First-principles data

Q: What does HSE03 give for the (010) surface plane of scandium hafnium nitride Sc5HfN6 (C2/m) (14.2 Å thick)?
A: The theoretical band gap is 0.00 eV.

Q: What does HISS give for Pd3PtNi6 intermetallic (Pm) (remark: doubtful: it includes the strain energy of another functional's geometry)?
A: The formation energy referenced to the Pm phases of Pt2Ni3 and Pd2Ni3 is 7.829 meV per atom.